Calculated properties

Task: estimate the r2SCAN meta-GGA result for a Ga atom (bonded to 4 O; 3.46 Å from the defect) at interstitial H (charge -1; as H on metal; nearest metals In at 1.8 Å, Zn at 2.1 Å, Ga at 2.7 Å, Zn at 3.1 Å and Ga at 3.5 Å) in amorphous InGaZnO_x (In/Ga/Zn molar ratio 3/2/1) (remark: not checked against measurements; a learned potential made the glass; usually not the lowest form at this charge; without the cell's charged background, about 0.2 eV higher per unit of positive charge; with the core hole its sign may differ).
Answer: initial-state Ga 1s core-level binding energy shift relative to the Ga average in the defect-free film -0.27 eV and Ga 1s BE shift (initial state only, same atom, defective minus pristine) -0.04 eV

Q: What does r2SCAN meta-GGA give for a Ga atom (bonded to 5 O; 3.61 Å from the defect) at interstitial H (charge -1; as a hydroxyl; nearest metals Ga at 2.5 Å, Ga at 2.6 Å, In at 2.8 Å, Ga at 2.8 Å and Ga at 3.6 Å) in amorphous InGaZnO_x (In/Ga/Zn molar ratio 1/4/1) (remark: not checked against measurements; a learned potential made the glass; metals trap two of the electrons, and in HSE06 such forms are almost never as stable as charge +1; without the cell's charged background, about 0.2 eV higher per unit of positive charge; with the core hole its sign may differ)?
A: The initial-state Ga 1s core-level binding energy shift relative to the Ga average in the defect-free film is -0.42 eV and the Ga 1s BE shift (initial state only, same atom, defective minus pristine) is 0.10 eV.